- amorphous InGaZnO$_4$ with a low mass density of 4.75 g cm⁻³, hydroxyl's O at interstitial H (charge +1): LAK ΔSCF on r2SCAN geometries (remark: a learned potential made the glass; without the cell's charged background, about 0.2 eV higher per unit of positive charge; some sites aren't minima in HSE06; some sites include a lasting rearrangement of the glass) core-level O 1s binding-energy shift (relative to its element's mean in the defect-free film, mean over 32 sites) 1.83 eV, core-level O 1s binding-energy shift (relative to its element's mean in the defect-free film, lowest of 32 sites) 1.04 eV, core-level O 1s binding-energy shift (relative to its element's mean in the defect-free film, highest of 32 sites) 2.44 eV, core-level O 1s binding-energy shift (relative to its element's mean in the defect-free film, mean over the 4 sites where it's bonded to 1 Ga and 1 Zn) 1.82 eV, core-level O 1s binding-energy shift (relative to its element's mean in the defect-free film, mean over the 4 sites where it's bonded to 2 In) 1.72 eV, core-level O 1s binding-energy shift (relative to its element's mean in the defect-free film, mean over the 3 sites where it's bonded to 2 In and 1 Ga) 1.74 eV
- gas-phase dissociative electron attachment e⁻ + ZnMeI → ZnMe + I⁻: B2GP-PLYP-D3(BJ)//ωB97X-D3(BJ) (remark: not checked against measurements) thermochemical threshold energy at 0 K 0.54 eV
- ($\bar{1}$11) surface of β-ZrF$_4$, reaction Zr* + 4 F* + pyridine(g) → Zr vacancy + ZrF4(py)(g) (py = pyridine) at a top Zr atom (originally bonded to 6 F), 1.80 nm² cell: r2SCAN+rVV10 (remark: not checked against measurements) overall reaction energy per atom removed 1.61 eV
- delta-Ni$_3$Sb, (101) top surface, current along [010], single crystal with fully diffuse surfaces, with the a axis shorter than b: r2SCAN + a Boltzmann size-effect model (remark: not checked against measurements; its bulk resistivity comes from a calculation that missed its lab check) square-wire resistivity at 295 K (5 nm wide) 42.4 μΩ cm, square-wire resistivity at 295 K (10 nm wide) 28.6 μΩ cm, square-wire resistivity at 295 K (20 nm wide) 21.6 μΩ cm
- HI adsorbed on N-terminated ε-TaN(10-11): rev-vdW-DF2 (remark: this method missed its lab check; some starts fell apart, so it may be short-lived) adsorption energy (negative if bound) -1.12 eV
- isolated neutral I–W atom pair, lowest electronic state found, spin-unrestricted: scalar-relativistic r2SCAN expectation value of S² (1.5 Å apart) 0.76, expectation value of S² (1.6 Å apart) 3.77, expectation value of S² (1.8 Å apart) 8.77, expectation value of S² (2 Å apart) 8.77, expectation value of S² (2.2 Å apart) 8.77, expectation value of S² (2.4 Å apart) 8.77
- interstitial H at a Σ5 (210)[001] symmetric tilt grain boundary in Cu3Au-structured Al$_3$Sc, one solute atom per 1.12 nm²: r²SCAN (remark: not checked against measurements) Rice-Wang change in the work of separation per solute atom (negative if embrittling) (solute left where the cleavage finds it) -0.59 eV, change in the work of separation per area (solute left where the cleavage finds it) -0.08 J/m², free-surface segregation energy from an interstitial site in bulk Al3Sc (negative if bound) (solute left where the cleavage finds it) -1.06 eV
- D023 Al$_3$Zr, D023 structure: RPBE (remark: not checked against measurements) product ρλ of resistivity and mean free path (constant mean free path, along a) 16.4 ×10⁻¹⁶ Ω m², product ρλ of resistivity and mean free path (constant mean free path, along c) 31.5 ×10⁻¹⁶ Ω m², product ρλ of resistivity and mean free path (constant mean free path, averaged over directions) 19.6 ×10⁻¹⁶ Ω m²
- a free-standing (010) film of 7 cation layers cut from monoclinic (P21/c) ZrO2, bare: PBEsol on r2SCAN+rVV10 geometries (remark: not checked against measurements) surface energy (mean of both faces) 1.36 J/m², energy relative to the bulk monoclinic (P21/c) phase 324.4 meV per cation, magnitude of the difference between its faces' vacuum levels 0.00 eV
- Mg in place of one Mo atom 2.3 Å below the stepped Mo(321) surface: rev-vdW-DF2 (remark: this method missed its lab check on pure metals) substitution energy (Mg taken from solid Mg, Mo returned to solid Mo) 0.87 eV, segregation energy (from the like site 4.0 Å deep, negative if this site is favored) 0.09 eV
- TaN(001)/a-Al$_2$O$_3$/TaN(001) stack with 4.8 extra O atoms per nm², O atom (bonded to 3 Al at 1.76 to 1.80 Å; bonded to the added Al; 2.0 Å into the amorphous Al2O3 from the electrode's outer plane) at Al on Ta's site (0.3 Å outside the electrode's outer plane) in a stack: r2SCAN ΔSCF (remark: atoms' shifts narrowly missed their lab check; one small model of the interface; the stack has a lower, rebuilt form; the shift's zero is unsure by a few tenths of an eV) core-level O 1s binding-energy shift (relative to the mean line 3 to 5.5 Å from the metal in the amorphous Al2O3 without the defect) 0.42 eV
- β-SiC, Ga at the C position, charge +2, 3 unpaired electrons, no free-carrier scattering, 1e20 defects/cm³: r2SCAN + T-matrix and Boltzmann transport (remark: this method missed its lab check on dopants that give free carriers; leaves out scattering by the defect's spin or reorientation; may not be converged in the phonon mesh) lattice thermal conductivity at 300 K (with only the defect's mass change) 244 W/(m K)